DFT results

Crystal & Space group & Method & Remark & Result \\
\hline
Be3 O4 Sr1 & P-62c & DFT-r2SCAN & - & electron effective mass 0.52 m_e \\
As1 B1 F10 Sr1 & Pnma & DFT-HSE06 & - & calculated band gap 8.02 eV \\
As1 Ca4 P2 & I-42d & DFT-r2SCAN & - & nearest neighbours (Ca–P) 2.88 Å; nearest neighbours (Ca–As) 2.94 Å \\
YCrF6 & Fm-3m & DFT-HSE06 & - & calculated band gap 5.77 eV \\
B1 La1 Rh2 Zn2 & P4/mmm & DFT-r2SCAN & - & nearest neighbours (Rh–B) 2.07 Å; nearest neighbours (Rh–Zn) 2.60 Å; nearest neighbours (La–B) 2.88 Å \\
CuAu-I ordered InGaAs2 & P-4m2 & r2SCAN+rVV10 & - & bulk over shear modulus 1.84; longitudinal sound speed 4.56 km/s; transverse sound speed 2.56 km/s; mean sound speed 2.85 km/s; Debye temperature 289 K; minimum lattice thermal conductivity 0.63 W/(m K) \\
Br8 In2 Sn1 U1 & P-1 & r2SCAN+U shifted to the HSE06 gap & - & refractive index at 589 nm (at 34° from a) 2.06; refractive index at 589 nm (along c) 2.23; refractive index at 589 nm (at 43° from b) 2.40 \\
Zn(N3)2 & C2 & DFT-r2SCAN & - & shear modulus 7.8 GPa; Young's modulus 20.7 GPa; Poisson ratio 0.33; density 2.52 g/cm³; hydrostatic bulk modulus 20.2 GPa; universal anisotropy index 4.2 \\
Bi1 Ho2 Rb3 S6 & C2/m & DFT-HSE06 & 4f levels left out & calculated least direct gap 3.87 eV \\
Br1 Cl3 Pd1 & P1 & r2SCAN+rVV10 & - & hole density of states mass 6.2 m_e; effective density of valence states at 300 K 3.9e+20 per cm³; distance to the next valence band 0.26 eV \\
Zr3Au2Ga4 & C2/m & DFT-r2SCAN & - & states at the Fermi level 0.44 per eV per atom \\
Ag3 Pd2 Y1 & P6/mmm & DFT-r2SCAN & - & plasma frequency 5.14 eV; rms Fermi velocity 7.36 ×10⁵ m/s; resistivity times mean free path 14.4 ×10⁻¹⁶ Ω m²; lowest plasma frequency 4.44 eV; highest plasma frequency 6.31 eV; resistivity times mean free path along best axis 10.1 ×10⁻¹⁶ Ω m² \\
Ce1 Cl6 Li1 Rb1 & P-31c & r2SCAN+rVV10 & - & mean Bader charge (Rb) 0.89 e; mean Bader charge (Li) 0.92 e; mean Bader charge (Ce) 2.22 e; mean Bader charge (Cl) -0.67 e \\
Bi2 Ge1 O5 & Cmc2$_1$ & r2SCAN shifted to the HSE06 gap & - & refractive index at long wavelengths 2.16; electronic permittivity 4.65; refractive index at 589 nm 2.22; birefringence at long wavelengths 0.046; birefringence at 589 nm 0.051; Abbe number 25 \\
Al5 Ba2 Sn1 Sr3 & P-6m2 & DFT-r2SCAN & - & volume 30.4 Å³/atom \\
Ce3SbSe2 & P-3m1 & r2SCAN+rVV10 & - & magnetisation 0.23 T; spin polarisation at Fermi level 37 % \\